Formula & Space group & Case & Functional & Remark & Result & observed \\
\hline
BaMgCdPAs & Cmc21 & - & DFT (r2SCAN) & - & θD from elastic constants 243.0 K & - \\
ordered Mg₀.₅Zn₀.₅O(100) slab & Pmma & slab thickness = 10.6 Å & HSE12 & - & CBM depth below vacuum 1.92 eV & - \\
ordered Ba₀.₇₅Ca₀.₂₅Te₀.₅Se₀.₅ & Cmmm & - & PET-MAD-S 1.6 (machine-learned potential) & - & transverse wave speed cT in a polycrystalline solid 2.151 km s⁻¹; θD from elastic constants 212.2 K & - \\
CuAuNi₂(100) slab & I4̄m2 & slab thickness = 7.3 Å & hybrid DFT (HSE06) & doubtful: it includes the strain energy of another functional's geometry & surface energy σ 0.98 J/m^2 & - \\
Sn₂Co₄ScGe₄(001) slab & I4̄2m & slab thickness = 12.4 Å & MS0 & - & WF 4.88 eV & - \\
Au₃TiMg₂(110) slab & P4/mmm & slab thickness = 6.7 Å & DFT-PBEsol & - & surface energy σ 1.17 J/m^2 & - \\
B-Ta₂O₅(001) slab & - & slab thickness = 5.4 Å & hybrid DFT (HSE06) & - & calculated bandgap 4.01 eV & Ta2O5 (phase not stated): band gap 4.0 eV (n-type) \\
NbMoSe2Te2 & P-6m2 & Ta substituting for Nb, 1 in 4 & DFT-PBEsol & doubtful: the cells may differ in a second way, such as a distortion that only some of them made, so their differences needn't come from the stated change & D(E) averaged from about 0.4 eV below to about 0.4 eV above EF 0.568 states/eV per atom & - \\
Ti₃C₂N & C2/m & substitutional hafnium impurity at the titanium site (site 2 of 2), 1 of 15 replaced & AM05 & - & D(E) averaged from about 0.4 eV below to about 0.4 eV above EF 0.264 states/eV per atom & - \\
SnPb₂Mg₂S₅(112̄0) slab & R3m & slab thickness = 3.9 Å & vdW-DF2 & - & ionisation energy 5.46 eV & - \\
Sn₂PbK₂Se₄(010) slab & C2/m & slab thickness = 8.3 Å & DFT (r2SCAN) & - & surface energy σ 0.23 J/m^2 & - \\
SnMo₂WS₈ & Pm & - & r2SCAN+D3(BJ) & - & ΔEf -0.73 eV atom⁻¹ & - \\
FePt4Pd4 & I4/mmm & - & optPBE-vdW & doubtful: it includes the strain energy of another functional's geometry & ΔEf -0.09 eV atom⁻¹ & - \\
MoW₂Nb & Immm & - & DFT (r2SCAN) & - & average volume per atom 16.3 Å^3/atom & - \\
Ca2CuO3 & Immm & Mg substituting for Cu, 1 in 5 & SOGGA & - & D(E) averaged from about 0.4 eV below to about 0.4 eV above EF 0.131 states/eV per atom & - \\
Ti3VWC5 & R3m & P substituting for C (site 4 of 5), 1 in 20 & N12 & doubtful: it includes the strain energy of another functional's geometry & substitutional energy 0.73 eV & - \\